Calculated properties

crystal & method & remark & activation energy (E$_{a}$) relative to the adsorbed reactant state [eV] \\
\hline
the reaction cyclo[CH2CH2CHCHCH]* → CpH* + H* on Ru(0001) & optB88-vdW//rev-vdW-DF2 & the same calculation in rev-vdW-DF2 missed its lab check & 0.39 \\